hydrogen-terminated silicon (100)-(2×1) with one hydrogen atom at each end of every dimer, band of the N-C stretch of CH2 bonded to C and N (mixed with the N-C stretch of CH3 bonded to N; skeletal bend at Hf bonded to three N and Si; the higher in wavenumber of 2 such; 3 modes per cell) at the reacting site after the step Si-H* + Hf(NEtMe)4 → Si-Hf(NEtMe)3* + HNEtMe, in-plane cell area of 1.2 nm² / r²SCAN+rVV10 (remark: the product may have lower forms) / average length of the stretching bonds 1.453 angstrom / bond-parallel Cartesian force constant k_∥ between the two bonded atoms 19.0 eV/Å² / contribution of the assigned motion to the band 24 %
TiN(001)/a-ZrO2/TiN(001) stack with 5.2 extra O atoms per nm², Zr atom (bonded to 8 O at 2.09 to 2.67 Å; bonded to the added O; 3.7 Å into the amorphous ZrO2 from the electrode's outer plane) at interstitial O (1.9 Å into the amorphous ZrO2 from the electrode's outer plane) in a stack / r2SCAN (remark: one small model of the interface; includes a wider rearrangement of the stack) / Bader charge on Zr in the ground state 2.67 e